Computed values

When YCuP2 [I-4m2] is calculated with PBEsol, the elastic Debye temperature is 459.3 K. When Li2BaSrAs2 [P-3m1] is calculated with PBEsol, the elastic Debye temperature is 303.6 K. We ran PBEsol on BeCd2STe2 [I-4m2] and found that its elastic Debye temperature is 220.4 K. When Ba2SnPbO6 [C2/m] is calculated with MACE-MPA-0 (machine-learned potential), the elastic Debye temperature is 330.6 K.